Simulation summary

Lu2Te3(001) slab (space group No. 70), film 18.9 angstroms in thickness by hybrid DFT (HSE06) → γ_surf 0.36 J m-2
Ca2BiO4 (space group No. 227), neutral calcium vacancy, periodic cell with 56 atoms by DFT (r2SCAN) → mean outward relaxation of the nearest neighbours around the defect 0.303 Å, maximum host-atom displacement 0.332 Å
CuGa2Te4 (space group No. 111), neutral tellurium vacancy, periodic cell with 28 atoms by r2SCAN+SOC → density of electronic states g(E) within roughly 0.4 eV on either side of the Fermi level 0.353 states/eV per atom
Ti3Pt2NiSi3 (space group No. 156) by r2SCAN+rVV10 → effective mass of electrons 1.89 m0
PtPb2(100) slab (space group No. 140), film 7.0 angstroms in thickness by DFT (r2SCAN) → work function φ 3.53 eV
α-Ga2O3, titanium at the gallium position, 1 in every 16 substituted by DFT-PBEsol (remark: doubtful: the moment doesn't fit the electron count, so bands are partly filled on this k-mesh) → total magnetic moment per cell 0.785 μ_B, highest spin moment of any atom 0.526 μ_B
Cd3Zn4SSe6 (space group Cm), Ga substituting for Zn (site 3 of 4), 1 in 12 by DFT (r2SCAN) → unit-cell edge length a 13.72 Å, length of lattice vector b 4.113 Å, c-axis length 12.44 Å, average distance from the dopant site to its 4 nearest neighbors 2.540 Å, relative variation of the volume per atom 1.132 %
scrutinyite-type SnO2, phosphorus at the oxygen position, 1 in every 16 substituted by DFT (r2SCAN) → unit-cell edge length a 4.724 Å, length of lattice vector b 6.017 Å, c-axis length 5.413 Å, average distance from the dopant site to its 3 nearest neighbors 2.186 Å, relative variation of the volume per atom 7.888 %
La3ScO6 (space group No. 36), hydrogen at the oxygen position (site 1 of 4), 1 in every 24 substituted by DFT (r2SCAN) (remark: doubtful: the cells may differ in a second way, such as a distortion that only some of them made, so their differences needn't come from the stated change) → substitutional energy 6.20 eV
Ta2TiC3 (space group No. 47) by hybrid DFT (HSE06) → density of electronic states g(E) within roughly 0.4 eV on either side of the Fermi level 0.244 states/eV per atom
Ti3Sn (space group No. 139) by DFT-PBEsol → atomic volume 17.4 Å³/atom
InGa4As5 (space group Cm), (010) surface, 4.1 Å film by hybrid DFT (HSE06) → computed band-gap energy 2.24 eV [measured: Ga0.8In0.2As (alloy, F-43m): band gap 1.13 eV (film, 300 K, direct, epitaxial single crystal on (100) GaAs, n = 1e17 to 1e18 cm-3, electroreflectance)]
KPtF6, thin (11-20)-oriented layer, ~7 Å thick by AM05 (remark: doubtful: the average over energy may be far from the value at the Fermi level itself, and can even change the other way) → density of electronic states g(E) within roughly 0.2 eV on either side of the Fermi level 1.588 states/eV per atom
YMn2GeSi(100) slab (space group No. 107), film 3.9 angstroms in thickness by DFT (r2SCAN) → spin polarisation in the vicinity of the Fermi level 6.19 %, highest spin moment of any atom 3.420 μ_B
BaSbAs (space group P21/m), (010) surface, 8.5 Å film by DFT (r2SCAN) (remark: doubtful) → density of electronic states g(E) within roughly 0.2 eV on either side of the Fermi level 0.422 states/eV per atom
SrCaAg3 (space group No. 63) by r2SCAN+SOC (remark: doubtful: it includes the strain energy of another functional's geometry) → formation enthalpy -0.28 eV per atom